Calculated properties

Within HSE06 (relaxed in HSE06), an O2 molecule at an interstitial site in amorphous InGaZnO with an In:Ga:Zn ratio of 1:4:1 (mean over sites beside voids) (remark: a learned potential made the glass; not checked against measurements; it may sooner change its charge at most sites; a lower hop is often missed; one hop doesn't show how mobile it is) is found to have a lowest activation barrier ΔE‡ for single-step O2 migration (charge 0) of 2.24 eV.
Within r2SCAN+rVV10, a free-standing (011) film of 8 cation layers cut from polar orthorhombic (Pca21) ZrO2 (polar axis c, bare) (remark: not checked against measurements; it may have no barrier to the lower form; only metastable; the k-mesh can miss a band edge) is found to have a χ (bulk CBM, P⁺ surface) of 0.96 eV and an electron affinity (EA) based on the bulk conduction band edge, on the face with negative polarisation charge of 2.66 eV.
A C atom (in C4H12NSi; bonded to 3 H and N; one of 2 alike) of reacted SiMe3(NMe2) (split into C4H12NSi (on C and Si) and CH3 (on Si)) on clean hexagonal 4H-SiC(11-20) (at a coverage of 0.93/nm²) was studied in r2SCAN ΔSCF on r2SCAN+rVV10 geometries (remark: not checked against measurements; other products may be lower), where its C 1s CLS (reference: C bonded to 3 H and 1 N in gaseous TMSDMA) equals 0.01 eV, its C 1s XPS binding energy shift due to initial-state effects, relative to C attached to 3 H and N in N-(trimethylsilyl)dimethylamine (TMSDMA) vapor equals 1.74 eV and its relaxation contribution to the C 1s XPS chemical shift (referenced to C with 3 H and one N as bonded neighbors in TMSDMA vapor) equals -1.73 eV.
Within r2SCAN meta-GGA, an O atom (neighbours Zn at 2.02 Å (which has 3 O), Zn at 2.04 Å (4 O), In at 2.12 Å (5 O), In at 2.18 Å (5 O); 2.82 Å from the defect) at an O vacancy holding one H (charge +1; as H on metal; the missing O was bonded to 2 In and 2 Zn; nearest metals In at 1.9 Å, Zn at 2.0 Å, Zn at 2.4 Å, In at 2.6 Å and Ga at 3.5 Å) in a-In–Ga–Zn–O with cation ratio In:Ga:Zn = 5:1:3 (remark: such values missed their lab check; a learned potential made the glass) is found to have a C_Q (e²qQ/h) of ¹⁷O of 3.72 MHz and an asymmetry η_Q of the quadrupole coupling tensor of 0.40.
Within PBEsol on HSE06 geometries, the vacancy–Si complex (VAs–SiGa) in zinc blende AsGa [#216] (charge +1, spin 1/2, about Cs symmetry, nucleus: Ga with 4 As at 2.44 to 2.49 Å, 4.04 Å from the atom with the most spin, mean of 2 alike) (remark: this charge is never the stable one) is found to have an atomic spin population (Voronoi partitioning) of 0.027 electrons.
Within r2SCAN ΔSCF on r2SCAN+rVV10 geometries, a surface Cu atom (bonded to O, and to Cl of the adsorbate; 0.6 Å below the adsorbate-free surface's top heavy atom) beside reacted SiH2Cl2 (split into ClH2Si (on Cu and O) and Cl (on Cu)) on pristine Cu2O (111) facet (at a coverage of 0.81/nm²) (remark: its lab check passed, but had no case like this; another termination may be more stable; the surface is metastable, as it has a lower form; includes a rearrangement of the slab; other products may be lower; less sure for a transition metal in a compound) is found to have an E_B(Cu 2p3/2) − E_B(substrate Cu 2p3/2) of 0.34 eV, an initial-state component of the Cu 2p3/2 binding energy shift with respect to the substrate line of -0.34 eV and a final-state component of the Cu 2p3/2 CLS (referenced to the substrate line) of 0.68 eV.
Rh at the Hf position (RhHf) in HfO4Zr [#7] (M_tot = 1 μ_B at q = 0, M_tot = 0 μ_B at q = -1) was studied in HSE06 hybrid DFT (remark: the host also self-traps holes; from an extrapolated curve; such barriers missed their lab check, and real ones can be far lower), where its classical thermal barrier for hole capture from the 1D configuration-coordinate model, starting charge state -1 equals 0.35 eV.
The reaction O-Zr(NEtMe)3* + NH3 → O-Zr(NH2)(NEtMe)2* + HNEtMe (co-reactant's ligand exchange; following O-H* + Zr(NEtMe)4 → O-Zr(NEtMe)3* + HNEtMe; the grafted Zr is bonded to one O and one OH of the surface) on α-cristobalite SiO2(101) terminated by 4.9 non-geminal single silanol groups per nm² (periodic surface cell, 1.63 nm²) was studied in HSE06-D3(BJ)//r2SCAN+rVV10 (remark: r2SCAN+rVV10 missed its lab check on barriers; a lower path may exist; the path ends above the lowest product, and the step's own rise may be far lower), where its ΔE‡_overall, largest rise from any state to a subsequent one, desorption step included equals 1.21 eV.
An O atom (bonded to 2 Ga and 1 Zn; 3.01 Å from the defect) at an O vacancy (charge 0; the missing O was bonded to 2 In, 1 Ga and 1 Zn; nearest metals Zn at 1.7 Å, In at 2.1 Å, In at 2.1 Å, Ga at 2.5 Å and In at 3.3 Å) in a-In–Ga–Zn–O with cation ratio In:Ga:Zn = 1:2:1 was studied in HSE06 on r2SCAN geometries (remark: such values missed their lab check; a learned potential made the glass), where its C_Q (e²qQ/h) of ¹⁷O equals 6.24 MHz.
wurtzite AlN co-doped with Be (4.17% of cation sites) and Sn (4.17% of cation sites) (fully relaxed, one Al44Be2Sn2N48 SQS, lowest unconstrained polarization switching pathway found for 48 f.u.) was studied in r2SCAN meta-GGA (remark: not checked against measurements), where its energy barrier to polarisation reversal, ΔE_b equals 86.9 meV per formula unit.
Within r2SCAN+rVV10, a single Zn adatom on TiN(111), with a full layer of NH in the places of the next N (remark: this method missed its lab check on barriers; an idealized termination) is found to have a ΔE_hop, easy direction of 0.014 eV.
Within r2SCAN meta-GGA, a Ga atom (bonded to 4 O; 2.91 Å from the defect) at interstitial H (charge -1; as H on metal; nearest metals Zn at 1.7 Å, Ga at 1.7 Å, Zn at 2.5 Å, Ga at 2.9 Å and Ga at 3.1 Å) in non-crystalline Ga-Zn oxide of metal composition Ga:Zn = 5:1 (remark: such values missed their lab check; a learned potential made the glass; usually not the lowest form at this charge) is found to have a NQCC C_Q for Ga-71 of -18.5 MHz and an asymmetry η_Q of the quadrupole coupling tensor of 0.69.
the neutral complex [Ru(C2H4NO2)2(OH)(H2O)] in water (octahedral, doublet, ligand bound by 2 amine N and 2 carboxyl O; ligand, in any protonation state: glycinate) was studied in ωB97M-V/SMD//B3LYP-D4 with 12 explicit outer waters, where its net IAO charge on the outer-sphere waters equals 0.00 e.
Within r2SCAN meta-GGA, an O atom (bonded to 3 Ga; 3.09 Å from the defect) at an O vacancy holding one H (charge -1; as H on metal; the missing O was bonded to 3 Ga; nearest metals Ga at 1.5 Å, Ga at 2.0 Å, Zn at 2.7 Å, Ga at 2.8 Å and Zn at 3.4 Å) in amorphous Ga-Zn oxide (Ga:Zn = 2:1) (remark: not checked against measurements; a learned potential made the glass; metals trap two of the electrons; without the cell's charged background, about 0.2 eV higher per unit of positive charge; with the core hole its sign may differ) is found to have an initial-state O 1s binding energy relative to the average for oxygen in the defect-free film of -0.25 eV and an initial-state chemical shift of the O 1s XPS binding energy from the same atom's defect-free value of -0.26 eV.
tetragonal (P42/nmc) Hf0.5Zr0.5O2:La,H with La at a cation-site fraction of 3.12% and H at an anion-site fraction of 1.56% (fully relaxed, single Zr16Hf15LaO63H SQS) was studied in r2SCAN meta-GGA (remark: the same calculation in r2SCAN+rVV10 missed its lab check), where its energy relative to the polar o-phase (Pca2_1) equals 56.3 meV per formula unit.
Within r2SCAN+rVV10, the band of the O-H stretch of weakly hydrogen-bonded OH bonded to Ga (one mode per cell) at the reacting site after the step O-HfCl3* + H2O → O-HfCl2(OH)* + HCl (earlier: HfCl4 binds at O-H and loses Cl as HCl) on amorphous InGaZnO4 with 6.9 OH per nm² (1.2 nm² cell) (remark: such values missed their lab check in r2SCAN+rVV10; one small patch, and a learned potential made the glass; other bonds also changed, which the equation doesn't show; the product may have lower forms; rough for a hydrogen-bonded group) is found to have an anharmonic wavenumber ν̃_anh (Morse approximation) of 3499 cm-1.